wurtzite GaAs (space group P63mc), +3% biaxial strain in the (11-20) plane | HSE | strain normal to the (11-20) plane: -1.321 %